Calculated properties

BEEF-vdW on rev-vdW-DF2 geometries predicts that an ordered monolayer of the phosphonic acid C6H7O3P (R-PO(OH)2 → RPO3H* + ½ H2, R = phenyl) on clean palladium (111) surface (3.81 molecules per nm², 2 per cell) (remark: not checked against measurements; r2SCAN+rVV10's magnetism here may be an artefact) has a monolayer formation energy per molecule from the uncoated substrate and the vapor (negative values favorable) of -0.84 eV and a Φ_bare of 5.48 eV.

LAK + Landauer transport gives Ta at the Σ3 symmetric tilt GB (coherent twin, plane (112), axis [11̄0]) in bcc W (substituting for W, 2.71 solute atoms per nm²) (remark: the same calculation in r2SCAN missed its lab check on pure metals' clean boundaries; the solute hardly binds there; the solute's site lies off the boundary plane; may not be converged) an increase in resistance-area product over the clean boundary of 0.13 fΩ m², a specific resistance (resistance × area) of 1.24 fΩ m², an electron reflection coefficient R (mean) of 47.5 % and a ballistic Landauer conductance per unit area of 0.3841 ×10¹⁵ S/m².

RPBE predicts that N transport along the (101̄3)/[12̄10] symmetric tilt grain boundary in hexagonal close-packed Ru (remark: the same calculation in r2SCAN missed its lab check) has an energy of substitutional N relative to the lowest-energy N configuration there of 1.40 eV and a ΔE(N_i) relative to the most stable N state there of 0.00 eV.

ωB97M-V//ωB97X-D3(BJ) predicts that gas-phase abstraction from IrH(PF₃)₄ by atomic hydrogen to form Ir(PF₃)₄ and H₂ (remark: this method missed its lab check on transition metals' reaction enthalpies; strong spin-orbit coupling is left out) has a ΔHr(T = 298 K) of -79.5 kJ mol⁻¹, a free enthalpy of reaction ΔrG at 100 °C and 1 bar of -87.7 kJ mol⁻¹, a free enthalpy of reaction ΔrG at 200 °C and 1 bar of -89.8 kJ mol⁻¹, a free enthalpy of reaction ΔrG at 300 °C and 1 bar of -91.9 kJ mol⁻¹ and a free enthalpy of reaction ΔrG at 400 °C and 1 bar of -93.8 kJ mol⁻¹.

HSE06 predicts that the Si-Si pair (Si(Hf)–Si(Hf)) in monoclinic hafnium dioxide (space group P2₁/c) (net spin 0 μB at charge -2 and 1 μB at charge -3, in a metastable form at charge -2) (remark: a lower electronic state was found; one charge is never the lowest (negative U); the pair isn't bound at some charges; one vibration describes it poorly; from an extrapolated curve; such barriers missed their lab check, and real ones can be far lower) has an Eb (Marcus), electron capture, q = -2 of 0.38 eV.

PBEsol gives the band of the rock of CH3 bonded to N (the 2nd highest in wavenumber of 3 such; one mode per cell) at the reacting site after the step N-H* + Mo(NtBu)2(NMe2)2 → N-Mo(NtBu)2(NMe2)* + HNMe2 on β-Si3N4(0001) with 6.0 NH2 and 6.0 NH per nm² (1.5 nm² cell) (remark: not checked against measurements; the product may have lower forms; rough, from few k-points) an IR band intensity per simulation cell (sum over both field directions parallel to the surface) of 36 km/mol.

r2SCAN predicts that Ga-site Cd in the core of the 30° Ga-core Shockley partial in cubic GaSb (gallium(III) antimonide) (space group F4̄3m) (Burgers vector 1/6⟨112⟩, line along ⟨110⟩, glide plane (111), core structure: glide set, with its core atoms paired along the line, one defect per 17.3 Å of line) (remark: this method missed its lab check in Si; includes the potential of a charged line, which depends on the cell) has a dislocation binding energy of the defect with charge -1, positive if attractive of 0.18 eV.

rev-vdW-DF2 predicts that the reaction chd* → cyclo[CH2CHCHCHCHCH]* + H* on Rh(111) precovered with 1.9 acac per nm² (1.57 nm² cell, acac: acetylacetonate, chd: 1,3-cyclohexadiene) (remark: this method missed its lab check on clean surfaces' barriers; the clean surface's cell may differ in width; the clean surface's value is doubtful) has a ΔΔE_TS (covered − clean, each vs. gas phase) of 0.22 eV.

HSE06-D3(BJ)//r2SCAN+rVV10 gives the reaction Y-O-H* + Ti(OMe)4 → Y-O-Ti(OMe)3* + MeOH (next cycle's ligand exchange; following O-H* + YCp3 → O-Y(C5H5)2* + CpH and then O-Y(C5H5)2* + H2O → O-Y(C5H5)(OH)* + CpH and then O-Y(C5H5)(OH)* + H2O → O-Y(OH)2* + CpH; the grafted Y is bonded to three O and one OH of the surface) on α-cristobalite SiO2(101) with 4.9 single silanols per nm² (1.63 nm² cell) (remark: not checked against measurements; a surface group had already gained or lost an atom, unlike in the equation; the reference surface relaxed to a lower form; the starting fragment isn't quite the equation's) a pre-reaction adsorption energy (negative = energetically favorable) of -2.22 eV, an overall reaction energy ΔE (isolated reactants → isolated products) of -1.08 eV, a reaction energy from separated reactants to separated products at the most favorable site found of -1.16 eV, a pre-desorption reaction energy E_rxn (vs. separated reactants) of -1.55 eV and a ΔE for desorption of the volatile product of 0.47 eV.

PBEsol predicts that the band of the bend of SiH bonded to three Si (8 modes per cell) at the reacting site after the step Si-H* + MoOCl4 → Si-MoOCl3* + HCl on Si(100)-(2×1), with one H on each dimer atom (1.2 nm² cell) (remark: the product may have lower forms) has a harmonic vibrational frequency (intensity-weighted average) of 585 cm⁻¹.

r2SCAN predicts that a Ga atom (bonded to 4 O; 3.87 Å from the defect) at interstitial H (charge +1; as a hydroxyl; nearest metals Ga at 2.3 Å, Ga at 2.5 Å, In at 2.5 Å, Ga at 2.6 Å and Ga at 3.0 Å) in a-InGaO (In:Ga = 1:5) (remark: not checked against measurements; a learned potential made the glass; without the cell's charged background, about 0.2 eV higher per unit of positive charge; with the core hole its sign may differ) has an initial-state gallium 1s core-electron binding energy minus its mean value in the film without defects of -0.16 eV and an initial-state Ga 1s core-level shift (CLS) from the same atom's binding energy in the pristine structure of 0.06 eV.

PBEsol predicts that halite-structure MgO with 2 Ga at Mg sites plus 1 Mg vacancy, 16 formula units per cell (lowest arrangement found, stress-free, space group I4/mmm, pseudocubic axes a ≤ b ≤ c) (remark: the same calculation in r2SCAN+rVV10 missed its lab check) has an a-axis soft-mode frequency of 351 cm⁻¹, a frequency of the b-polarised soft phonon of 351 cm⁻¹, a frequency of the c-polarised soft phonon of 150 cm⁻¹, a soft-mode share of the a-axis lattice permittivity of 0.16, a soft-mode fraction of the ionic dielectric constant along b of 0.16 and a soft-mode fraction of the ionic dielectric tensor component ε_ion,cc of 0.37.